| compound | symmetry | system | method | remark | result |
|---|---|---|---|---|---|
| tetragonal TiAlN2 | No. 141 | O bound to the Ti vacancy, O next to 1 N and 1 Al, one Al atom moved from its own site to a site of Ti, host N displaced off the lattice sites, including the vacancy's formation, O taken from H2O with release of H2, removed Ti referred to the pure element | PBEsol on rescaled r2SCAN geometries | not checked against measurements; a site further from the vacancy may bind it more | heat of solution without zero-point correction 6.09 eV; ZPE-corrected solution energy (ZPE from r2SCAN) 5.90 eV |
| amorphous Si3N4 with one added La atom | - | q = +1 e, Fermi level in mid-gap, arithmetic mean over the global-minimum sites of the cells | r²SCAN | not checked against measurements; a learned potential made the glass; the guest binds to a flaw of the glass in some cells | solution energy with bulk lanthanum as the reference state -2.12 eV; solution energy relative to a free lanthanum atom -6.04 eV |